With r²SCAN+U, we obtain for CaFe3Si4O12 in No. 5 a calculated density of 3.80 g/cm3 and a formation energy with respect to competing phases of 7 meV/atom.
Calculations on Mg36C in No. 164 (spin-restricted) with r2SCAN yield a volume of 21.9 Å3/atom.
With RPBE, we obtain for the (10-17) surface of Hf2Nb2C3 in R-3m (remark: on (10−17), next to Nb) a ΔE‡(CO* dissociation, RPBE) of 0.98 eV, an ETS for CO dissociation in RPBE of -1.005 eV and a dissociative chemisorption energy of CO with fragments on neighbouring sites at the RPBE level of -3.69 eV.
Calculations on H at an interstitial site in strontium orthogermanate (Sr2GeO4) in No. 33 with derived from HSE06, and from the study of a defect (r²SCAN, against HSE06's band edges) yield a ΔEf(H⁺) for EF at the donor level of hydrogen of 1.70 eV.
With r²SCAN+rVV10, we obtain for SrGaGe2 in No. 164 a formation energy from the elements of -0.47 eV atom⁻¹.
Calculations on B27 titanium monosilicide with LDA yield a K0 of 164 GPa.
With r2SCAN, we obtain for Ti5Co2Zn4 in No. 55 a Wulff shape elongation of 1, a degree of flatness of the equilibrium particle shape of 1.025, a proportion of the equilibrium particle surface occupied by the dominant facet type of 14 %, an area-weighted mean surface energy from the Wulff construction of 2.04 J/m2, a formation energy ΔEf for a 5 nm crystallite of -0.079 eV atom⁻¹ and an equilibrium crystal shape (ECS) sphericity Ψ of 0.96.
With r2SCAN, we obtain for HfAu4 in Pnma a K0 of 163 GPa.
With r2SCAN, we obtain for the (010) face of PbMg4Ti5O16 in No. 8 a surface energy σ of 1.20 J/m2.
With HSE06, we obtain for sillenite-type Bi12GeO20 a computed minimum direct band gap of 3.93 eV.
With HSE06+D3, we obtain for Te2SO7 in No. 31 a computed minimum direct band gap of 5.04 eV, a computed Eg (with SOC) of 4.83 eV, a calculated density of 4.69 g/cm3 and a formation energy with respect to competing phases of -45 meV/atom. In experiments on Te2SO7 (Pmn21), the density is 4.61 g/cm³ (calculated from X-ray cell).
Calculations on Nb6V3Ni3C2 in Imm2 with r2SCAN yield a formation energy from the elements of -0.38 eV atom⁻¹.
Calculations on Bi5PS6 in C2/m with r2SCAN yield a calculated density of 6.84 g/cm3 and a cohesive energy per atom of 2.97 eV atom⁻¹.
With r²SCAN+rVV10, we obtain for K4HfSe4 in P42/nmc a shear modulus of 8 GPa and a Young modulus of 20 GPa.
Calculations on a Sb-on-S substitution in Ag2S3 in No. 43 with the study of a defect (r²SCAN, against HSE06's band edges) yield a ΔEf of the defect at midgap under optimal growth conditions for its formation of 0.52 eV.
Calculations on the (150) surface of MgNiIn4 in Cmcm (no spin) with r2SCAN yield a surface energy σ of 0.64 J/m2.
Calculations on Cu2HgGeTe2S2 in No. 5 with r²SCAN+rVV10 yield a total magnetic moment per atom of 0.00 μ_B/atom.
With r2SCAN, we obtain for the (10-11) face of Hf2InN in No. 194 a surface energy σ of 1.60 J/m2.
With r²SCAN+rVV10, we obtain for the (011) face of CsAuTe in No. 51 a surface energy σ of 0.29 J/m2.
Calculations on Zr6CoAl2 in No. 189 with r2SCAN yield a K0 of 109 GPa.
With the study of adsorption in the RPA (on RPBE's orbitals and structures), we obtain for the (0001) face of rhombohedral aluminum carbide (sites: 2) a ΔE_RPA(top − best non-top site) for CO of -0.26 eV.
Calculations on Mn3FeGe2 in Amm2 (no spin) with r²SCAN+rVV10 yield a formation energy from the elements of 0.43 eV atom⁻¹.
Calculations on InSiS3 in No. 148 with r²SCAN, without spin-orbit coupling, over all directions yield an effective mass of electrons of 0.28 mₑ.
With HSE06, we obtain for stannite-type Cu2CdSnTe4 a computed minimum direct band gap of 0.69 eV and a computed Eg (with SOC) of 0.45 eV.
With r2SCAN, we obtain for Ni8Si in No. 139 a formation energy from the elements of -0.17 eV atom⁻¹.
Calculations on ferroelectric lithium niobate (atoms: as cut) with G0W0@r²SCAN yield a computed G₀W₀ quasiparticle band gap of 5.38 eV. In experiments on it, the optical gap is 3.78 eV.
With r2SCAN, we obtain for Y2O2(SeO3) in No. 14 a calculated density of 4.35 g/cm3, a formation energy with respect to competing phases of 11 meV/atom and a cohesive energy per atom of 5.91 eV atom⁻¹.
With r2SCAN, we obtain for NaYMg30O32 in P4/mmm a total magnetic moment per atom of 0.00 μ_B/atom.
Calculations on S at an interstitial site in HfZr5C6 in No. 12 with r2SCAN (remark: with one C atom pushed out of its site, with the framework broken) yield a S binding energy (one added atom) of -1.65 eV.
Calculations on BaTi(AsO4)2 in C2/m with derived from HSE06, and from the study of self-trapping (r²SCAN, with the carrier's self-interaction removed), with any spin-orbit correction yield a computed band gap (including any spin-orbit correction) minus the self-trapped hole level depth of 2.14 eV.
Calculations on the (10-14) face of Ni15O16 in No. 166 with RPBE yield a H adsorption energy (RPBE) of -0.64 eV, an O adsorption energy (RPBE) of 1.33 eV and a ΔE_H* − ΔE_O* (RPBE) of -1.98 eV.
With r2SCAN, we obtain for SrLaAuSi3 in No. 69 a volume of 23.0 Å3/atom.